Computed values

When BaAl4O7 in Pmn21 (at 300 K) is calculated with r2SCAN, the size of cubic forces relative to harmonic forces in per cent for classical thermal motion is 15, the 4ph percentage of the scattering rate of heat-carrying modes is 10 and the Wigner coherence term as a percentage of total κ_L is 17.

When Sr3Zn2P4 in C2/m (at 600 K) is calculated with r2SCAN, the frequency below which phonons contribute 50% of κ_L is 54 cm-1 and the frequency below which phonons contribute 90% of κ_L is 134 cm-1.

When La2MgCrO6 in C2/m is calculated with r²SCAN+U, the net magnetic moment μ is 0.00 Bohr magnetons per atom.

When CsDyCdSe3 in Cmcm (at 300 K) is calculated with r²SCAN+rVV10, the lattice heat conductivity is 1.4 W/(m·K), the lattice contribution to thermal conductivity in the isotopically pure limit is 1.4 W/(m·K), the lattice thermal conductivity κ_L for 100 nm grains is 1.1 W/(m·K), the lattice thermal diffusivity is 1.0 mm²/s, the C_V is 1.30 MJ/(m³ K) and the heat-capacity-weighted phonon–phonon linewidth in per cent of frequency is 1.9.

When CrMo2Se4S2 in Pc (at 600 K) is calculated with r²SCAN+rVV10, the size of cubic forces relative to harmonic forces in per cent for classical thermal motion is 18, the 4ph percentage of the scattering rate of heat-carrying modes is 5 and the Wigner coherence term as a percentage of total κ_L is 1.

We ran r2SCAN on trigonal yttrium oxide sulfide and found that its mean LO phonon frequency ω_LO is 61 meV.

When Pd2In in Pnma (at 300 K) is calculated with r2SCAN (remark: metallic, and in good metals electrons carry most of the heat; the lattice part leaves out scattering by electrons, so may be too high), the κ_el at 300 K from the Wiedemann–Franz relation is 68 W/(m·K), the lattice heat conductivity is 1.9 W/(m·K), the lattice contribution to thermal conductivity in the isotopically pure limit is 2.0 W/(m·K), the lattice thermal conductivity κ_L for 100 nm grains is 1.7 W/(m·K), the lattice thermal diffusivity is 0.80 mm²/s, the C_V is 2.43 MJ/(m³ K) and the heat-capacity-weighted phonon–phonon linewidth in per cent of frequency is 3.2.

When ordered SrSnAs0.5P0.5 in P4mm is calculated with r2SCAN, the λ_e-ph is 0.63, the Σλ_ν/λ for the three lowest phonon branches (ν = 1–3) is 52 %, the SC transition temperature (Tc) is 1.7 K, the T_c (anisotropic) is 2.1 K, the Tc (McMillan) is 1.9 K and the T_c^AD is 1.9 K.

We ran r2SCAN on ZnGa2Se2S2 in C2 (remark: signs depend on the cell's orientation) and found that its piezo coefficient d14 is -0.5 pC/N, its piezo coefficient d16 is 2.8 pC/N, its piezo coefficient d21 is 1.2 pC/N, its piezo coefficient d22 is 0.3 pC/N, its piezo coefficient d23 is -1.3 pC/N and its piezo coefficient d25 is 0.0 pC/N.

We ran r2SCAN on hexagonal pentavanadium trisilicide and found that its mean onsite force constant of the vanadium atoms is 207 N/m and its mean onsite force constant of the silicon atoms is 225 N/m.

When Ba3Rh(CN)3 in P63/m is calculated with r2SCAN, the sum of the 0 K compliance matrix elements S11 and S12 is 7.65 1/TPa, the s13(0 K) is -1.44 1/TPa and the s33(0 K) is 9.95 1/TPa.

When PtSbS in P213 is calculated with r2SCAN, the ħω_p is 2.6 eV, the root-mean-square Fermi velocity is 0.31 ×10⁶ m/s, the Allen–Dynes logarithmically averaged phonon energy is 16 meV, the root-mean-square phonon energy ħω_2 weighted by electron–phonon coupling is 21 meV, the λ⟨ω²⟩ is 260 meV² and the median phonon energy weighted by α²F(ω)/ω is 20 meV.